DFT results

Task: estimate the DFT (r2SCAN) result for interstitial Br in Al3Sc [Pm-3m] (most stable site, Br takes a site of Al and pushes that atom out, Br next to 9 Al and 4 Sc, host Al displaced off the lattice sites).
Answer: shortest Br-Al distance 2.77 Å, shortest Br-Sc distance 2.92 Å and distance of Br from the nearest ideal Al site (a vacated one) 0.43 Å